Computed values

gold(I) chloride in P42/ncm by DFT-HSE06 → calculated minimum direct band gap 2.82 eV
YIrP in P63/mmc by DFT-PBE → total magnetic moment per atom 0.00 μ_B/atom
Sr2Hg2I in P63/mmc by DFT-PBEsol → ΔEf -0.85 eV per atom
CaPtIn2 in Cmcm by DFT-r2SCAN → spectrally averaged (700–1350 nm) volume-normalised absorption of a small nanosphere in water 6.2 μm² per μm³, spectrally averaged (400–700 nm) volume-normalised absorption of a small nanosphere in water 17.0 μm² per μm³
Al4Sb2O9 in Pbam by DFT-HSE06 → calculated minimum direct band gap 4.21 eV
LaAcAl2O6 in Fm-3m by DFT-r2SCAN → ΔEf -3.60 eV per atom
lead indium niobate in Cm by DFT-HSE06 → total magnetic moment per atom 0.00 μ_B/atom
ZnBN in R-3m by r2SCAN+rVV10 → minimum principal-axis plasma energy ħω_p,min 0.03 eV, solar absorptivity of a planar surface 41 %, localized surface plasmon resonance quality factor −ε1/ε2 at 633 nm 0.49, reflectivity at 633 nm 55 %
IrOBr2 in Immm by DFT-r2SCAN → energy width ΔE of the transparent range above the lowest plasmon resonance 0.00 eV, width of the hyperbolic energy window 1.67 eV, C* 11, perceptual lightness L* 73, a* value -4, b* component in CIE L*a*b* color space 10
ThTe2I2 in C2/m by DFT-HSE06 → calculated minimum direct band gap 1.28 eV
rhombohedral K2Sn2O3 in R-3m by DFT-r2SCAN → electron effective mass 0.48 m_0
Rh2PtIn in I4/mmm by DFT-r2SCAN → total magnetic moment per atom 0.21 μ_B/atom
GaGeO(BO3) in Pnma by DFT-r2SCAN → calculated Eg 4.24 eV
LiMgIn2 in F-43m by DFT-PBEsol → ΔEf -0.12 eV per atom
BiCl2F in P21/m by DFT-r2SCAN → ion-clamped dielectric constant (r²SCAN) 4.61
ordered MnSb0.5As0.5 in P-6m2 by DFT-r2SCAN → volume per atom 19.6 Å³ per atom